Simulation summary

TlEu(SO4)2 (P2/c) was studied in r²SCAN shifted to the HSE06 gap, where its long-wavelength refractive index equals 1.74, its ε_∞ equals 3.02, its RI at 589 nm equals 1.80, its Δn (long-wavelength limit) equals 0.109, its double refraction for 589 nm light equals 0.157 and its direct optical absorption onset E_onset at 1 μm⁻¹ equals 2.74 eV.